Within r2SCAN, Cu2Zn3Zr in P6/mmm is found to have a mean Bader effective charge QB of Zr of 1.57 e, a mean Bader effective charge QB of Cu of -0.52 e and a mean Bader effective charge QB of Zn of -0.18 e. barium magnesium carbonate in R-3 was studied in r2SCAN, where its mean Bader effective charge QB of Ba equals 1.69 e, its mean Bader effective charge QB of Mg equals 1.79 e, its mean Bader effective charge QB of C equals 2.38 e and its mean Bader effective charge QB of O equals -1.37 e. Within r2SCAN, Ca4Cu3Zn2As5 in P63/mmc is found to have a mean Bader effective charge QB of Ca of 1.44 e, a mean Bader effective charge QB of Cu of -0.14 e, a mean Bader effective charge QB of Zn of 0.56 e and a mean Bader effective charge QB of As of -1.29 e. Hf2Sb3Zr3 in P63/mcm was studied in r2SCAN, where its mean Bader effective charge QB of Hf equals 0.95 e, its mean Bader effective charge QB of Zr equals 1.10 e and its mean Bader effective charge QB of Sb equals -1.73 e. PtTe4V in P2/m was studied in r²SCAN+rVV10, where its mean Bader effective charge QB of Pt equals -0.43 e, its mean Bader effective charge QB of V equals 1.12 e and its mean Bader effective charge QB of Te equals -0.17 e. α-aluminum orthoarsenate was studied in r2SCAN, where its mean Bader effective charge QB of Al equals 2.59 e, its mean Bader effective charge QB of As equals 2.97 e and its mean Bader effective charge QB of O equals -1.39 e. La2CuAu3Ge4 in P-4m2 was studied in r2SCAN, where its mean Bader effective charge QB of La equals 1.64 e, its mean Bader effective charge QB of Cu equals -0.11 e, its mean Bader effective charge QB of Au equals -1.00 e and its mean Bader effective charge QB of Ge equals -0.04 e. α-manganese(II) molybdate was studied in r²SCAN+U, where its mean Bader effective charge QB of Mn equals 1.63 e, its mean Bader effective charge QB of Mo equals 2.77 e and its mean Bader effective charge QB of O equals -1.10 e. Within r²SCAN+U, Ba2CuIr3O12 in P-1 is found to have a mean Bader effective charge QB of Ba of 1.68 e, a mean Bader effective charge QB of Cu of 1.25 e, a mean Bader effective charge QB of Ir of 2.21 e and a mean Bader effective charge QB of O of -0.94 e. Within r2SCAN, B6Fe3Sm4 in C2/m is found to have a mean Bader effective charge QB of Sm of 1.17 e, a mean Bader effective charge QB of Fe of -0.38 e and a mean Bader effective charge QB of B of -0.59 e. Sc2Y3 in R-3m was studied in r2SCAN, where its mean Bader effective charge QB of Y equals 0.18 e and its mean Bader effective charge QB of Sc equals -0.06 e. IrMn2Ru in P4/mmm was studied in r2SCAN, where its mean Bader effective charge QB of Mn equals 0.73 e, its mean Bader effective charge QB of Ru equals -0.39 e and its mean Bader effective charge QB of Ir equals -1.06 e.